DFT results

Task: estimate the transition-state theory on r2SCAN+rVV10 result for the reaction [C4H9O3P]H* + MoF6 → [C4H9O3P]MoF5* + HF at a full inhibitor layer of butylphosphonic acid (bound by BuPO3H2 → PC4H10O3* + ½ H2; 5.4 per nm²), less one molecule per cell, on clean W(110) surface (1.48 nm² cell, gas at 10 Pa) (remark: not checked against measurements; a higher saddle may lie on the way; an unconfirmed saddle; the reference layer relaxed to a lower form; with estimated vibrations).
Answer: Arrhenius activation energy Ea with the adsorbed state as initial state, T = 400 °C 0.87 eV, log10 of the pre-exponential factor for the reaction from the adsorbed state in s⁻¹ at 400 °C 13.2, decadic logarithm of the rate coefficient in s⁻¹ for reaction out of the adsorbed state at 400 °C 6.7 and log10 of the reaction probability per impingement at T = 400 °C 0.0

Q: What does transition-state theory on r2SCAN+rVV10 give for the reaction O-H* + HfCl4 → O-HfCl3* + HCl at a full inhibitor layer of phenol (bound by phenol + OH* → C6H5O* + H2O; 4.1 per nm²), less one molecule per cell, on amorphous SiO₂ surface with an OH density of 4.1 nm⁻² (1.45 nm² cell, gas at 10 Pa) (remark: not checked against measurements; one patch of a glass that a learned potential made; the slab has a lower form; with estimated vibrations)?
A: The Arrhenius activation energy Ea with the adsorbed state as initial state, T = 250 °C is 1.15 eV, the log10 of the pre-exponential factor for the reaction from the adsorbed state in s⁻¹ at 250 °C is 11.4, the decadic logarithm of the rate coefficient in s⁻¹ for reaction out of the adsorbed state at 250 °C is 0.3, the log10 of the reverse rate constant in s⁻¹ at 250 °C is 7.6 and the log10 of the reaction probability per impingement at T = 250 °C is -11.2.

Q: What does transition-state theory on rev-vdW-DF2//r2SCAN+rVV10 give for the reaction O-[C3H9Si]* + MoO2Cl2 → O-MoOCl2(O[C3H9Si])* at a full inhibitor layer of (dimethylamino)trimethylsilane (bound by SiMe3(NMe2) + H* → SiC3H9* + C2H7N; 3.1 per nm²), less one molecule per cell, on surface-hydroxylated (1̄11)-oriented monoclinic HfO₂ carrying 2.3 terminally bound and 2.3 bridged OH per nm² (1.31 nm² cell, gas at 10 Pa) (remark: not checked against measurements; a higher saddle may lie on the way; the reference layer relaxed to a lower form; with estimated vibrations)?
A: The Arrhenius activation energy Ea with the adsorbed state as initial state, T = 400 °C is 0.75 eV, the decadic logarithm of the rate coefficient in s⁻¹ for reaction out of the adsorbed state at 400 °C is 7.6, the log10 of the reverse rate constant in s⁻¹ at 400 °C is 6.5 and the base-10 logarithm of the per-site forward rate in s⁻¹ at 400 °C, assuming no reverse reaction is 4.1.

Q: What does transition-state theory on r2SCAN+rVV10 give for the reaction Ru(EtCp)2 → C14H17Ru* + H* (by C-H scission, on the surface's metal atoms; Ru(EtCp)2 = bis(ethylcyclopentadienyl)ruthenium) at a full inhibitor layer of methanesulfonic acid (bound by MeSO3H → CH3SO3* + ½ H2; 5.6 per nm²) on bare TiN(100) slab (1.78 nm² cell, gas at 10 Pa) (remark: not checked against measurements; a surface atom is drawn up, over an unknown barrier; from a constrained structure, not a true saddle; its electronic state is in doubt; with estimated vibrations)?
A: The Arrhenius activation energy Ea with the adsorbed state as initial state, T = 250 °C is 6.55 eV, the log10 of the pre-exponential factor for the reaction from the adsorbed state in s⁻¹ at 250 °C is 13.5, the decadic logarithm of the rate coefficient in s⁻¹ for reaction out of the adsorbed state at 250 °C is -49.7 and the log10 of the reaction probability per impingement at T = 250 °C is -62.5.

Task: estimate the transition-state theory on optB88-vdW//r2SCAN+rVV10 result for the reaction MoCl5 → MoCl4* + Cl* at a full inhibitor layer of acetic acid (bound by AcOH → C2H3O2* + ½ H2; 6.7 per nm²), less one molecule per cell, on clean Cu(111) surface (1.48 nm² cell, gas at 10 Pa) (remark: not checked against measurements; from a constrained structure, not a true saddle; the adsorbed precursor is ionized, so this holds only at about one per cell; the inhibitors move aside, over an unknown barrier; the top may be a constrained point on the way into the layer; with estimated vibrations).
Answer: Arrhenius activation energy Ea with the adsorbed state as initial state, T = 400 °C 0.20 eV

Task: estimate the transition-state theory on rev-vdW-DF2//r2SCAN+rVV10 result for the reaction Si-H* + HfCp(NMe2)3 → Si-Hf(C5H5)(NMe2)2* + HNMe2 (HfCp(NMe2)3 = (cyclopentadienyl)tris(dimethylamido)hafnium) on H-terminated 4H-SiC(0001) (one H per surface Si atom) (0.98 nm² cell, gas at 10 Pa) (remark: this method missed its lab check on sticking probabilities; from a constrained structure, not a true saddle; on the hexagonally stacked one of this polytype's two terraces; with estimated vibrations).
Answer: Arrhenius activation energy Ea with the adsorbed state as initial state, T = 250 °C 1.78 eV, decadic logarithm of the rate coefficient in s⁻¹ for reaction out of the adsorbed state at 250 °C -6.7 and log10 of the reaction probability per impingement at T = 250 °C -20.8

Q: What does transition-state theory on optB88-vdW//r2SCAN+rVV10 give for the reaction Mo(CO)6 → Mo(CO)5* + CO at a full inhibitor layer of trimethoxy(phenyl)silane (bound by SiPh(OMe)3 + H* → SiC8H11O2* + CH4O; 1.8 per nm²), less one molecule per cell, on amorphous Al₂O₃ surface with an OH density of 7.2 nm⁻² (1.11 nm² cell, gas at 10 Pa) (remark: not checked against measurements; one patch of a glass that a learned potential made; the slab has a lower form; with estimated vibrations)?
A: The Arrhenius activation energy Ea with the adsorbed state as initial state, T = 250 °C is 1.23 eV, the decadic logarithm of the rate coefficient in s⁻¹ for reaction out of the adsorbed state at 250 °C is 1.3, the log10 of the reverse rate constant in s⁻¹ at 250 °C is 7.9 and the log10 of the reaction probability per impingement at T = 250 °C is -6.9.

Task: estimate the transition-state theory on rev-vdW-DF2//r2SCAN+rVV10 result for the reaction MoCl5 → MoCl4* + Cl* on Ru(0001) surface covered by a quarter monolayer of oxygen on hcp sites in a (2×2) pattern (1.01 nm² cell, gas at 10 Pa) (remark: this method missed its lab check on sticking probabilities).
Answer: Arrhenius activation energy Ea with the adsorbed state as initial state, T = 250 °C 0.09 eV, decadic logarithm of the rate coefficient in s⁻¹ for reaction out of the adsorbed state at 250 °C 11.7, log10 of the reverse rate constant in s⁻¹ at 250 °C 7.5 and log10 of the reaction probability per impingement at T = 250 °C 0.0

Q: What does transition-state theory on optB88-vdW//r2SCAN+rVV10 give for the reaction Ru(C5H5)(CO)2* + H2 → RuH(C5H5)(CO)2* + H* (with that H on an atom that held the fragment, and then RuC7H6O2 leaves to the gas) on amorphous Ta2O5 with 4.7 OH per nm², carrying the product of O-H* + RuCpEt(CO)2 → O-Ru(C5H5)(CO)2* + C2H6 (1.27 nm² cell, gas at 10 Pa) (remark: not checked against measurements; one patch of a glass that a learned potential made; the slab has a lower form)?
A: The Arrhenius activation energy Ea with the adsorbed state as initial state, T = 250 °C is 1.27 eV, the decadic logarithm of the rate coefficient in s⁻¹ for reaction out of the adsorbed state at 250 °C is -0.6, the log10 of the reverse rate constant in s⁻¹ at 250 °C is 0.0, the Arrhenius activation energy of the gaseous product's desorption step, 250 °C is 1.04 eV, the log10 k_des (k_des in s⁻¹) for the gaseous product at 250 °C is 8.8 and the log10 of the reaction probability per impingement at T = 250 °C is -13.6.